| formula | system | theory | remark | Cu 2p3/2 core-level binding energy (CLBE, Fermi-level reference, aligned to one measured peak) [eV] | XPS chemical shift of Cu 2p3/2 from the substrate component [eV] |
|---|---|---|---|---|---|
| bare Cu(100) slab | surface Cu atom (bonded to 8 Cu, and to I of the adsorbate; 0.1 Å above the adsorbate-free surface's top heavy atom; one of 6 alike) beside reacted SiH2I2 (split into SiH2 (on Cu) and 2 × I (on Cu)), adsorbed at a surface density of 0.99 × 10¹⁴ per cm² | RPBE ΔSCF on r2SCAN+rVV10 geometries | its lab check passed, but had no case like this; other products may be lower | 932.58 | -0.23 |